Simulation summary

Crystal & Space group & System & Functional & Remark & Result \\
\hline
amorphous InGaZnO4 (cooled at 3 K/ps) & - & O atom (neighbours Ga at 1.82 Å (which has 4 O), Ga at 1.83 Å (4 O), Zn at 2.00 Å (4 O)), defect-free, quenched sample 7 & HSE06 ΔSCF on r2SCAN geometries & not checked against measurements; a learned potential made the glass & O 1s core-level binding energy shift relative to the O average in the defect-free film 0.52 eV \\
SiH$_3$ on Cl-covered, Si-terminated TiSi$_2$(111) (C54 phase, Cl coverage 7.3 nm⁻²) & - & surface cell area 1.36 nm² & rev-vdW-DF2 & the surface itself rearranges; the layer rearranges into a lower form than its reference; an adsorbed state may be short-lived; the layer has a lower arrangement that the search missed; may include a further rebuilding of the surface & nearest-neighbor distance from adsorbate Si to surface Si 2.36 angstrom; Si–H bond distance in the adsorbate 1.49 angstrom \\
amorphous Ta2O5 with 4.7 OH per nm² & - & reaction O-H* + Ru(EtCp)2 → O-Ru(EtCp)* + EtCpH (Ru(EtCp)2 = bis(ethylcyclopentadienyl)ruthenium) at a full inhibitor layer of bis(dimethylamino)dimethylsilane (bound by SiMe2(NMe2)2 + H* → SiC4H12N* + C2H7N; 3.1 per nm²), less one molecule per cell,, 1.27 nm² cell & ωB97M-V//r2SCAN+rVV10 & not checked against measurements; one patch of a glass that a learned potential made; the slab has a lower form & ΔE$_{rxn}$ (separated reactants → adsorbed products) 0.64 eV; E(separated products) − E(separated reactants) 1.98 eV \\
solid Co(C6H10)(C5H5) (C6H10 has SMILES C=CCCC=C) & - & molecular crystal, space group Pc, 2 formula units per primitive cell, an ordered model of a disordered crystal & rev-vdW-DF2 & - & ρ 1.517 g cm⁻³; lattice constant along the unique axis 12.505 angstrom \\
thermally driven ALD of iridium on iridium (111) with Ir(C5H7O2)3, O$_3$ and H$_2$ dosed in that order & - & doses: 10 Pa for 2 s then 100 Pa for 10 s then 100 Pa for 10 s, with 5 s purges, acac: acetylacetonate & a mean-field microkinetic model on rev-vdW-DF2 (worse than guessing on published processes) & this model missed its lab check; the model has no sink for the precursor's carbon, so any that stays limits growth; self-limited growth & net growth per cycle of iridium at a deposition temperature of 200 °C 0.91 atoms/nm²; net growth per cycle of iridium at a deposition temperature of 300 °C 0.60 atoms/nm² \\
wurtzite ZnO with Mg on 50% of the cation sites & - & (0001) film at -3% biaxial strain, one quasi-random Zn24Mg24O48 cell & r2SCAN+rVV10 & not checked against measurements & a-axis lattice constant 3.150 angstrom; unit-cell parameter c 5.293 angstrom \\
one Pb atom on free-standing monolayer graphene with a V2 defect singly H-terminated at all 4 rim sites & - & - & r2SCAN+rVV10 & not checked against measurements & activation energy for penetration of the sheet from the site where it lands 3.93 eV; penetration barrier through the sheet from the most stable site 4.00 eV \\
amorphous HfO2 between Ti3AlC(001) electrodes & - & O atom (bonded to 2 Hf at 2.00 to 2.03 Å and 1 Ti at 2.00 Å; 2.8 Å from the defect's centre; 2.0 Å into the amorphous HfO2 from the electrode's outer plane) at an O vacancy (1.8 Å into the amorphous HfO2 from the electrode's outer plane) in a stack & DFT-r2SCAN & one small model of the interface; the stack's own moments are left out & topological (Bader) charge of O in the ground state -1.37 e; number of screening electrons drawn onto the core-hole atom in states within roughly 1 eV of the Fermi energy -0.02 \\
monoclinic ZrO$_2$ & No. 14 & O self-interstitial next to the H interstitial ($\mathrm{O_{i}}$–$\mathrm{H_{i}}$), charge -1, C1 symmetry, local vibrational mode: the 3rd highest of 3, a bend or wag of H across its bond to O & DFT-r2SCAN & may lie within the host's longitudinal optical band & harmonic ¹⁶O → ¹⁸O isotope shift for the defect O atom -4.4 cm-1 \\
amorphous 10:1:1 indium-gallium-zinc oxide & - & In atom (bonded to 6 O at 2.10 to 2.32 Å) (the lower in coupling of 2 such), defect-free quenched configuration #2 & HSE06 on r2SCAN geometries & such values missed their lab check, which had only other elements; a learned potential made the glass & ¹¹⁵In NQCC (C_Q) -173 MHz \\
gallium-doped germanium (Fd-3m) with a substitutional dopant concentration of 8.1×10²⁰ cm⁻³ (1.85 at.%) & - & non-SOC calculation, ordered array of neutral impurities, host at its undoped r2SCAN lattice constants, conduction band edge defined at L & TASK on r2SCAN geometries & not checked against measurements & Γ-valley offset from the conduction band edge in the undoped material -0.077 eV; dopant-induced change in the offset of the zone-center conduction valley from the band edge 0.004 eV; CBM-referenced energy of the pristine host's conduction valley at 0.81 of the Γ→X path 0.439 eV; Δ-valley shift with respect to the CB edge due to doping (valley at 0.81 of Γ→X) -0.010 eV \\
H atom transfer from adsorbed CHNH to the Al-terminated θ-CuAl$_2$(001) surface, leaving HCN* & - & - & harmonic transition-state theory on optB88-vdW//rev-vdW-DF2 & the same calculation in rev-vdW-DF2 missed its lab check on barriers; the surface itself rearranges & base-10 logarithm of the per-site reverse rate constant in s⁻¹ at 300 °C and unit coverages 3.1 \\
bare TiN(100) versus amorphous Si3N4 with 4.3 NH2 and 4.3 NH per nm² & - & initial uptake of RuO4 after the inhibitor thiophene (100 Pa; a full layer wherever it stays), precursor at 10 Pa & transition-state theory on r2SCAN+rVV10 (no better than guessing on published processes) & this method missed its lab check on sticking probabilities; first steps on ideal surfaces, not a film's selectivity; one patch of a glass that a learned potential made; the limits are for a further step that takes 1 s or no time; the slab has a lower form; this approach missed its lab check on selectivity & lower bound on log₁₀(r_TiN(100)/r_Si$_3$N$_4$) at 150 °C 7.5; lower bound on log₁₀(r_TiN(100)/r_Si$_3$N$_4$) at 250 °C 6.9; lower bound on log₁₀(r_TiN(100)/r_Si$_3$N$_4$) at 350 °C 6.4; upper limit of lg(R_TiN(100)/R_Si$_3$N$_4$) at T = 150 °C 10.4; upper limit of lg(R_TiN(100)/R_Si$_3$N$_4$) at T = 250 °C 9.2; upper limit of lg(R_TiN(100)/R_Si$_3$N$_4$) at T = 350 °C 8.4 \\
[Ga(C$_4$H$_4$O$_4$)(H$_2$O)$_5$]⁺ cation in water & - & octahedral, singlet, ligand bound by 1 carboxyl O; ligand, in any protonation state: succinate & B3LYP-D4/C-PCM with no outer waters & - & O–H bond length for the most positively charged H 0.974 angstrom; ZPE correction 552.5 kJ/mol; co-ordination number of the gallium centre 6 \\
HfO$_2$ & No. 14 & (100) cleavage, baddeleyite-type, setting with a < b < c and β = 100°, cut at an interlayer spacing of 0.72 Å, O termination on both faces & DFT-r2SCAN & not checked against measurements & relaxed work of separation W$_{sep}$ in the 1×1 surface cell (both surfaces combined) 3.91 J/m2; rigid decohesion energy (sum over both surfaces, no relaxation) 4.97 J/m2; σ$_{max}$ of the rigid traction–separation curve 40.7 GPa; opening displacement at peak traction 0.45 angstrom; rigid decohesion energy per bond crossing the cleavage plane 2.12 eV \\
hydroxylated α-cristobalite SiO$_2$(101) (single silanols, 4.9 OH/nm²) & - & Mo atom (in Cl3H2MoO2; bonded to 2 O and 3 Cl, and to O of the surface) of the adsorbed product of the step O-MoOCl3* + H2O → O-MoCl3(OH)2* (earlier: MoOCl4 binds at O-H and loses Cl as HCl), coverage 0.61 × 10¹⁴ cm⁻² & r2SCAN on r2SCAN+rVV10 geometries & the product may have lower forms & Q$_{Bader}$ of Mo (ground state) 2.62 e \\